[HSE12s] Sc2Ni6B (Fm-3m, No. 225): theoretical band gap = 0.0 eV